Computed values

La4SbAs3 (No. 221) | rev-vdW-DF2 (remark: doubtful: it includes the strain energy of another functional's geometry) | alloy formation enthalpy from the Fm-3m parent compounds LaSb and LaAs: 39.61 meV per atom